DFT results

r2SCAN+rVV10 gives a free-standing (100) film of 8 cation layers cut from tetragonal (P42/nmc) Hf0.5Zr0.5O2 (indexed on a 3.6 × 3.6 × 5.2 Å cell, Hf and Zr in alternate planes, with 1 H2O taken up on each face per 37 Å² cell) (remark: this method missed its lab check; the bare film is only metastable; it may have no barrier to the lower form; only metastable) a total-energy change on adsorption per H$_2$O added to the pristine slab (negative if stabilizing) of -2.311 eV.